Calculations on electrons in laitakarite (Bi4Se3) (space group R-3m) with HSE06 + SOC yield a peak thermoelectric power factor per relaxation time at room temperature of 12 ×10¹⁰ W/(m K² s), a peak thermoelectric power factor per relaxation time at 600 K of 30 ×10¹⁰ W/(m K² s) and a peak thermoelectric power factor per relaxation time at 900 K of 42 ×10¹⁰ W/(m K² s).
Calculations on holes in Sr2VN3 (space group #15) with r²SCAN + SOC yield a peak thermoelectric power factor per relaxation time at room temperature of 13 ×10¹⁰ W/(m K² s), a peak thermoelectric power factor per relaxation time at 600 K of 22 ×10¹⁰ W/(m K² s) and a peak thermoelectric power factor per relaxation time at 900 K of 28 ×10¹⁰ W/(m K² s).